Simulation summary

r²SCAN gives a Ga atom (bonded to 4 O; to 5 O without the defect; 2.15 Å from the defect) at an O vacancy (charge +2; the missing O was bonded to 2 In and 2 Ga; nearest metals In at 2.1 Å, Ga at 2.2 Å, In at 2.2 Å, Ga at 2.5 Å and Ga at 3.7 Å) in a-InGaO (In:Ga = 2:1) (remark: not checked against measurements; a learned potential made the glass; without the cell's charged background, about 0.2 eV higher per unit of positive charge; with the core hole its sign may differ) an initial-state Ga 1s binding energy relative to the average for gallium in the defect-free film of 0.23 eV and a defect-induced initial-state shift in the Ga 1s binding energy of the same atom of 0.44 eV.

HSE06 on r²SCAN+rVV10 geometries predicts that tetragonal (P42/nmc) HfO2 with Al on 3.12% of the cation sites and H on 1.56% of the anion sites (stress-free, one quasi-random Hf31AlO63H cell) (remark: not checked against measurements; the tetragonal cell is distorted, and is tetragonal only on average) has a theoretical band gap (counting any defect levels) of 5.99 eV.

r²SCAN predicts that In on Zn's site next to a vacancy of O in wurtzite ZnO (space group P63mc) (net spin 0 μB at charge +3 and 1 μB at charge +2, in a metastable form at charge +2) (remark: one charge is never the lowest (negative U); the pair isn't bound at some charges; one charge would lose its carrier to a band) has a generalised configuration coordinate offset ΔQ between the +3 and +2 charge states of 11.17 amu^½ Å and a peak atomic displacement for the +3/+2 charge-state pair of 0.94 Å.

LC-ωPBE-D3(BJ)/SMD//B3LYP-D4 gives the HfF3-NH2 + H2O2 reaction (aq, Hf–N cleavage, O–O retained, cluster model of oxidized Hf nitride surface) (microsolvated by 3 extra waters, 1 mol/L etchant, metal binds the entering ligand first) (remark: this method missed its lab check; the metal has fewer neighbors than in many solids, so may react far more easily than its film; the metal may hold too few waters; ωB97M-V's barriers on metals are below measured ones) a largest free energy barrier at 25 °C measured from the reactants or any preceding minimum of 49.9 kJ mol⁻¹ and a base-10 logarithm of the per-bond Eyring rate in s⁻¹ at 25 °C and an etchant concentration of 1 mol L⁻¹ of 4.1.

transition-state theory on HSE06//r²SCAN+rVV10 predicts that In₁ on the siloxane-bridged α-quartz SiO2(0001) surface (remark: the same calculation in r2SCAN+rVV10 missed its lab check on barriers; the prefactor is assumed, and may be tenfold off; only a scale, as the barrier is under 3 kT) has a k_hop per path along the easiest direction (T = 25 °C) of 2.7e+12 s⁻¹, a k_hop per path along the easiest direction (T = 100 °C) of 4e+12 s⁻¹, a k_hop per path along the easiest direction (T = 250 °C) of 6.8e+12 s⁻¹ and a k_hop per path along the easiest direction (T = 400 °C) of 9.8e+12 s⁻¹.

LAK with a full core hole on r²SCAN geometries predicts that an O atom (of a hydroxyl; neighbours Ga at 1.89 Å (which has 4 O), Ga at 2.11 Å (5 O); H at 0.971 Å; 0.97 Å from the defect) at interstitial H (charge +1; as a hydroxyl; nearest metals Ga at 2.4 Å, Ga at 2.5 Å, Ga at 3.2 Å, Ga at 3.2 Å and In at 3.5 Å) in a-InGaZnO (In:Ga:Zn = 2:3:1) (remark: such values missed their lab check; a learned potential made the glass; includes a lasting rearrangement of the glass) has an O K-edge onset energy relative to that of the same atom in the defect-free cell of 1.31 eV and an O K-edge absorption centroid shift relative to the same atom without the defect of 0.67 eV.

r²SCAN on r²SCAN+rVV10 geometries predicts that a surface O atom (bonded to 3 Cu, and to Si of the adsorbate; 0.3 Å above the adsorbate-free surface's top heavy atom) beside reacted Si2Cl6 (split into Cl4Si2 (on Cu and O) and 2 × Cl (on Cu)) on bare, unpassivated (111) Cu2O (surface coverage 0.81 nm⁻²) (remark: another termination may be more stable; the surface is metastable, as it has a lower form; other products may be lower; less sure, as electrons probably drifted into a level that the hole pulls down) has a q_Bader(O) with the core hole (hole charge included) of -0.90 e.

optB88-vdW//rev-vdW-DF2 gives the dissociation of adsorbed MoF6 into adsorbed MoF5 and F on O-precovered Mo(321) (10.8 O atoms per nm²) (periodic surface cell of 1.11 square nanometres) (remark: the same calculation in rev-vdW-DF2 missed its lab check on clean surfaces' barriers; the layer rearranges into a higher form than its reference, and a lower one may exist; it may split as it lands; further bonds break past the saddle) an ETS − EIS, with the adsorbed reactant as initial state of 0.27 eV.

CCSD(T)//ωB97X-D3(BJ) gives the gas-phase dissociative ionization e⁻ + TiCl3(OAc) → TiCl3⁺ + OAc + 2 e⁻ (remark: not checked against measurements; some of this molecule's thresholds have a large triples correction) a thermochemical onset at 0 K of 13.18 eV.

LAK + Landauer transport gives P at the Σ17 (410)[001] symmetric tilt grain boundary in fcc Cu (substituting for Cu, 3.79 solute atoms per nm²) (remark: the same calculation in r2SCAN missed its lab check on pure metals' clean boundaries; may not be converged) a solute-induced increase in specific grain boundary resistance of 0.331 fΩ m², a RA product of 0.464 fΩ m², a mean reflection coefficient for electrons of 34.4 % and a Landauer–Büttiker conductance per unit area of 0.7422 ×10¹⁵ S/m².

r²SCAN predicts that an In atom (bonded to 6 O; 2.37 Å from the defect) at an O vacancy holding one H (charge +1; as H on metal; the missing O was bonded to 4 In; nearest metals In at 2.3 Å, In at 2.4 Å, In at 2.5 Å, In at 2.5 Å and In at 3.0 Å) in amorphous In2O3 (remark: not checked against measurements; a learned potential made the glass; without the cell's charged background, about 0.2 eV higher per unit of positive charge; with the core hole its sign may differ) has an initial-state In 1s binding energy relative to the average for indium in the defect-free film of -0.03 eV and a defect-induced initial-state shift in the In 1s binding energy of the same atom of 0.08 eV.

transition-state theory on r²SCAN+rVV10 gives one triplet O2 molecule in amorphous GeO2 (at one cell's bottleneck, in a ring of 8 Ge and 8 O atoms, centred 1.44 Å from the nearest atom of the undisturbed glass, closest contact O to O 2.57 Å) (remark: not checked against measurements; a learned potential made the glass; bonds of the glass change; the search can miss sites where the gas takes an electron or reacts; the barrier is only a lower bound for its path; uncertain by an order of magnitude or more; a real film may be far more permeable) a log₁₀[P/(mol m⁻¹ s⁻¹ Pa⁻¹)] (that cell, dilute gas, 25 °C) of -33.1, a log₁₀[P/(mol m⁻¹ s⁻¹ Pa⁻¹)] (that cell, dilute gas, 200 °C) of -26.5 and a log₁₀[P/(mol m⁻¹ s⁻¹ Pa⁻¹)] (that cell, dilute gas, 400 °C) of -23.0.

LAK + Landauer transport predicts that (101)-twinned MnP-type NiSi with Ni replaced by Ru at the twin boundary (1.98 solutes per nm² of boundary) (remark: the same calculation in r2SCAN missed its lab check on pure metals' clean boundaries; a lower structure may exist; the solute hardly binds there; the solute's site lies off the boundary plane; may not be converged) has a solute-induced increase in specific grain boundary resistance of 1.01 fΩ m², a RA product of 2.77 fΩ m², a mean reflection coefficient for electrons of 63.1 % and a Landauer–Büttiker conductance per unit area of 0.2283 ×10¹⁵ S/m².

r²SCAN gives Nb_{Ti} in pentatitanium trisilicide (space group No. 193) (most favorable crystallographically distinct site) a μ(Nb) of 0 Bohr magnetons, a defect relaxation volume of 0.8 Å3, a minimum Nb-Si distance of 2.59 Å and a minimum Nb-Ti distance of 3.12 Å.

r²SCAN+rVV10 predicts that the initially bare rutile TiO2(110) surface at HBr coverage of 7.8 nm⁻² (in-plane supercell area: 1.15 nm2) (remark: a rebuilt layer, which a real surface needn't reach; from a provisional projection; sensitive to the slab's thickness) has a H-O ICOHP (avg.), added H attached to 1 O of -8.49 eV and a ⟨ICOBI⟩(H–O), added H, CN_O = 1 of 0.66.

PBEsol ΔSCF on r²SCAN geometries predicts that an O atom (bonded to 2 Al at 1.72 to 1.74 Å and 1 La at 2.36 Å; bonded to the added La; 2.8 Å into the amorphous Al2O3 from the electrode's outer plane) at La on Ta's site (0.8 Å outside the electrode's outer plane) in a stack of amorphous Al2O3 film with TaN(001) top and bottom electrodes and 4.8 × 10¹⁴ cm⁻² of extra oxygen (remark: atoms' shifts narrowly missed their lab check; one small model of the interface; the stack has a lower, rebuilt form; includes a wider rearrangement of the stack; atoms move off their sites) has an O 1s core-level shift relative to the same atom in the defect-free structure of -0.46 eV, an initial-state O 1s binding energy shift relative to the same atom in the defect-free structure of -0.72 eV and a final-state contribution to the O 1s core-level shift relative to the same atom without the defect of 0.26 eV.

r²SCAN gives a Ga atom (with a share of the trapped electrons; neighbours O at 1.87, 1.97 and 2.02 Å; nearest metal Ga at 2.54 Å; 1.38 Å from the defect) at an O vacancy holding one H (charge -1; as H on metal; the missing O was bonded to 2 Ga and 1 Zn; nearest metals Ga at 1.4 Å, Ga at 1.8 Å, Zn at 2.8 Å, Ga at 3.2 Å and Ga at 3.3 Å) in a-GaZnO (Ga:Zn = 5:1) (remark: a learned potential made the glass; metals trap two of the electrons) a s-electron gain inside the atomic sphere vs. the same atom with no defect of 0.12.

RPBE//r²SCAN+rVV10 predicts that the reaction InCH3(g) → InCH3* (adsorption of a growth species) on clean InSb(110) (1.80 nm² cell) (remark: not checked against measurements) has an adsorption energy (negative values indicate binding) of -0.93 eV.

PBEsol on rescaled r²SCAN geometries gives zirconium disilicide (space group No. 63) (remark: not checked against measurements) a ballistic conductance per cross-sectional area of the bulk crystal for [1-10] transport at room temperature of 0.242 ×10¹⁵ S/m².

RPBE//rev-vdW-DF2 predicts that the reaction Hf(N(CH3)2)3(NH3)* → Hf(N(CH3)2)2(NH3)* + N(CH3)2* on Hf/N-terminated HfN(100) (remark: this method puts whole depositions too far uphill) has an energy change of the surface reaction, each species adsorbed on its own of -0.86 eV.

CCSD(T)//ωB97X-D3(BJ) predicts that the insertion reaction MoF5 + SiF2 → Mo(SiF3)F4 in the gas phase (remark: the same calculation in ωB97M-V missed its lab check on transition metals' reaction enthalpies) has a ΔH of reaction at 298 K of -200.2 kJ mol⁻¹.

RPBE//rev-vdW-DF2 predicts that the reaction Ir(acac)(CO)2(g) + 3/2 N2H4(g) → Ir(s) + 3 HCN(g) + 4 CO(g) + 5 H2(g) (acac: acetylacetonate) (remark: this method missed its lab check, putting depositions too far uphill) has a reaction energy (electronic) of 7.08 eV, a reaction free energy at 200 °C with each gas at 1 bar of -0.84 eV, a reaction free energy at 300 °C with each gas at 1 bar of -2.17 eV and a reaction free energy at 400 °C with each gas at 1 bar of -3.51 eV.

ωB97M-V//ωB97X-D3(BJ) predicts that the gas-phase dissociative electron attachment e⁻ + W(CO)5(thf) → W(CO)4(thf)⁻ + CO (thf: tetrahydrofuran) (remark: not checked against measurements) has a thermochemical onset at 0 K of 0.55 eV.

LAK on r²SCAN geometries predicts that an O atom (bonded to 3 In at 2.08 to 2.14 Å) in a-InZnO (In:Zn = 5:1) (quenched sample no. 5, free of defects) (remark: such values missed their lab check; a learned potential made the glass; the sign means little, as η is near 1) has an oxygen-17 quadrupolar coupling C_Q of 3.94 MHz.